Computed values

SrScP (P4/nmm), (100) surface, 10.4 Å thick film
functional: PET-OMAD-S (machine-learned potential)
E_surf: 0.74 J m⁻²

TaMnRuGa (F-43m)
functional: hybrid DFT (HSE06)
computed electronic band gap: 0.00 eV

SnZnO₂ (Pm), neutral Sn-on-Zn antisite (Sn_Zn) (site 1 of 2), cell size N_atoms = 32
functional: r2SCAN+rVV10
computed widest gap in the density of states around EF: 0.652 eV
computed electronic gap between occupied and empty levels: 0.652 eV

Ba2In3Bi2, (100) film, about 12 Å thick (on the ordered crystal's own axes), with Sb for the outermost Bi
functional: BEEF-vdW
work function: 3.54 eV

Ga₂AlP₂Sb (Imm2), (010) surface, 12.0 Å thick film
functional: hybrid DFT (HSE06)
computed smallest direct gap: 1.446 eV

MnAg3S4 (I-42m), (100) surface, 14.0 Å film
functional: DFT (PBEsol)
work function: 5.55 eV

ZrHg (P4/mmm), substitutional Ta impurity at the Zr site (Ta_Zr), 1 of 16 replaced
functional: hybrid DFT (HSE06)
density of electronic states g(E) within roughly 0.4 eV on either side of the Fermi level: 0.744 states/eV per atom

Sn₃Ge₂Si₇ (P3m1), substitutional P impurity at the Si site (P_Si) (site 7 of 7), 1 of 21 replaced
functional: SevenNet-0 (machine-learned potential)
ΔE_sub: -0.34 eV

NaLi₂CrO₄ (I4̄2m), neutral missing Cr atom (V_Cr), cell size N_atoms = 32
functional: r2SCAN0
highest spin moment of any atom: 0.870 μ_B

CuI (P-3m1), sheet, 1 layer
functional: rVV10
valence band maximum below the vacuum level: 4.92 eV
measured: CuI (F-43m): ionisation energy = 6 eV (photoemission threshold)

beta-Nb2C (P-31m), (11-20) surface, 10.8 Å film
functional: GAM
work function: 3.33 eV

MnFeSe2F2 (Pm)
functional: TM
remark: doubtful: it includes the strain energy of another functional's geometry
excess enthalpy over a mechanical mixture of P3m1 MnSeF and P3m1 FeSeF: 17.98 meV per atom